Computed values

| Compound | Symmetry | System | Theory | Remark | Result |
|---|---|---|---|---|---|
| reaction AlH2(Me-amd)* → AlH2* + Me-amd* on Al/Cu-terminated η2-CuAl(001) (axes b < c < a) | - | Me-amd: N,N'-dimethylacetamidinate | harmonic transition-state theory on r2SCAN+rVV10//rev-vdW-DF2 | the same calculation in rev-vdW-DF2 missed its lab check on barriers | 200 °C forward rate constant, log10(k/s⁻¹) 9.7; 300 °C forward rate constant, log10(k/s⁻¹) 10.5; 400 °C forward rate constant, log10(k/s⁻¹) 11.1; log10 of the reverse rate coefficient in s⁻¹ per surface site at 300 °C, for unit coverages of the reacting species 8.2; log10 of the probability of reaction per surface impingement from the gas at 300 °C 0.0 |
| an extra Rh atom in hydrogenated amorphous carbon (a-C:H) with 36% H | - | charge -1, mean over cells' lowest sites | r²SCAN | this method missed its lab check; the glass is a bond-switching model | distance between Rh and the closest atom 1.98 Å |
| a free-standing (101) film of 8 cation layers cut from polar orthorhombic (Pca21) Hf0.5Zr0.5O2 | - | polar axis c, Hf and Zr in alternate planes, with 1 × (O replaced by 2 Cl) on each face per 37 Å² cell | one-shot HSE06 on r2SCAN+rVV10 orbitals and geometries | not checked against measurements; includes the effect of the field from its faces' net charge; the bare film is only metastable; it may have no barrier to the lower form; only metastable | reaction energy ΔEr of the pristine film with HCl, releasing H₂O, per O replaced by 2 Cl (negative if favourable) -2.579 eV |
| amorphous indium gallium zinc oxide with an atomic ratio of In:Ga:Zn = 2:3:1 | - | Ga atom (with a share of the trapped electrons; neighbours O at 1.87, 1.89 and 1.91 Å; nearest metal In at 2.62 Å; 1.72 Å from the defect) at an O vacancy holding one H (charge -1; as H on metal; the missing O was bonded to 1 In and 2 Ga; nearest metals Ga at 1.7 Å, In at 1.8 Å, Ga at 2.1 Å, Ga at 3.0 Å and Ga at 3.5 Å) | LAK ΔSCF on r2SCAN geometries | not checked against measurements; a learned potential made the glass; the structure isn't a minimum in HSE06; metals trap two of the electrons, and in HSE06 such forms are almost never as stable as charge +1; includes a lasting rearrangement of the glass; without the cell's charged background, about 0.2 eV higher per unit of positive charge | ΔBE(Ga 2p) relative to the Ga mean in the defect-free film -0.51 eV |
| reaction Ru(CH2CHCHCH2)(PhEt)* → Ru(CH2CHCHCH2)* + PhEt* on Ru(0001) precovered with 7.5 CO per nm² | - | 1.59 nm² cell, PhEt: ethylbenzene | RPBE//rev-vdW-DF2 | - | energy of the activated complex relative to the reactant in the gas phase 3.60 eV; ΔEa,app (covered − clean), with gas-phase reference states 3.92 eV |
| perovskite SrZrO₃ with 6 Zr replaced by Sn in a supercell of 8 formula units | - | single stress-free SQS, space group P21/m, pseudocubic axes a ≤ b ≤ c, single-domain response at 0 K and constant strain | LDA | the same calculation in r2SCAN+rVV10 missed its lab check | directionally averaged static relative permittivity εr 18.4; static k-value in the a direction 19.8; b-axis static dielectric constant 17.9; zero-frequency relative permittivity for E ∥ c 17.6 |
| am-InGaZnO₄ with a surface OH concentration of 6.9 per nm² | - | Ga atom (in CH3Ga; bonded to C, and to 3 O of the surface) of the adsorbed product of the step O-H* + O-GaMe2* → (O)2GaMe* + CH4 (earlier: GaMe3 binds at O-H and loses Me as CH4), 0.86 nm⁻² coverage | PBEsol ΔSCF on r2SCAN+rVV10 geometries | not checked against measurements; one small patch, and a learned potential made the glass; the surface is metastable, as it has a lower form; the product may have lower forms | Ga 2p3/2 binding energy shift relative to Ga bonded to 3 C in gas-phase trimethylgallium -1.00 eV |
| amorphous-phase Co₆₅Ta₃₅ | - | quenched melt, initial moments set parallel | GGA-PBEsol | from only two cells; a learned potential made the glass | electronic DOS N(εF) per atom 1.0 states/(eV atom) |
| amorphous LaAlO3 | - | reaction Al-O + NH3 → Al-NH2 + H-O of one molecule with one Al-O bond, at one 1.78 Å bond picked for a low transition state, with the attacked Al bonded to 4 O, and the leaving O to 2 Al and 2 La at angles of 99°, 109° and 136° to the bond | rev-vdW-DF2 on r2SCAN+rVV10 geometries | the same calculation in r2SCAN+rVV10 missed its lab check on reaction energies; a learned potential made the glass; other bonds change too; the search is unsure in glasses with a metal; includes a lasting rearrangement of the glass | ΔEr with respect to the isolated gas molecule and the empty glass host (exothermic if < 0) 0.48 eV |
| hydroxylated m-HfO₂(1̄11) with 2.3 terminal and 2.3 bridging OH groups per nm² | - | band of the symmetric Hf-O stretch of OH bonded to two Hf (mixed with the bend of OH bonded to two Hf; Hf-O stretch of OH bonded to two Hf; 2 modes per cell) at the reacting site before the step O-H* + O-HfCl3* → (O)2HfCl2* + HCl (earlier: HfCl4 binds at O-H and loses Cl as HCl), cell covering 1.3 square nanometres | rev-vdW-DF2 | not checked against measurements; less sure, as it couples to atoms that were held | surface-normal component of the infrared intensity per cell 20 km/mol |
| reaction WCl6(g) + (CH3)3CNH2(g) → W(s) + CH3CCH(g) + HCN(g) + 6 HCl(g) | - | - | RPBE//rev-vdW-DF2 | this method missed its lab check, putting depositions too far uphill | reaction energy (electronic) 5.59 eV; thermodynamic driving force as ΔG of reaction at 200 °C, each gas at 1 bar 0.53 eV; thermodynamic driving force as ΔG of reaction at 300 °C, each gas at 1 bar -0.35 eV; thermodynamic driving force as ΔG of reaction at 400 °C, each gas at 1 bar -1.24 eV |
| GaN | - | V_N-In_Ga complex, charge 0, spin 1/2, about Cs symmetry, nucleus: N with 4 Ga at 1.94 to 1.96 Å, 1.95 Å from the atom with the most spin, mean of 2 alike | r2SCAN on HSE06 geometries | in a test radical the isotropic part was over 25% off the all-electron value | ¹⁴N isotropic hyperfine coupling constant 10.3 MHz; nitrogen-14 anisotropic hyperfine parameter (A∥ − a)/2 1.16 MHz |
| ZrSiO4 | I41/amd | interstitial H next to interstitial H, charge 0, C2 symmetry, local vibrational mode: the 2nd highest of 2, mainly a rattling of the whole H2 molecule | r²SCAN | - | harmonic frequency 1177 1/cm |
| reaction Al(CH3)2(Cp)* → Al(CH3)2* + (Cp)* on Al-terminated Ni2Al3(10-11) | - | - | rev-vdW-DF2 | this method missed its lab check | energy of the activated complex relative to the reactant in the gas phase -1.78 eV |
| NH3 adsorbed on Rh(211) precovered with 2.8 CH2CHCH2 per nm² | - | 1.07 nm² cell | optB88-vdW//rev-vdW-DF2 | the same calculation in rev-vdW-DF2 missed its lab check on clean surfaces | adsorption energy E_ads (negative = bound) -0.89 eV; adsorption energy relative to that on the clean surface (positive = destabilized) 0.31 eV |
| Cl loss from SiH₂Cl₂* to give SiH₂Cl* and Cl* on the Si-terminated (110) facet of Mo₃Si already carrying 5.9 I adatoms per nm² | - | 1.35 nm² of surface per periodic cell | harmonic transition-state theory on optB88-vdW//rev-vdW-DF2 | the same calculation in rev-vdW-DF2 missed its lab check on clean surfaces' barriers; the saddle has no imaginary mode on a rigid slab; the layer rearranges into a higher form than its reference, and a lower one may exist; DFT didn't follow the whole path | log10 of the reverse rate coefficient in s⁻¹ per surface site at 300 °C, for unit coverages of the reacting species 8.2 |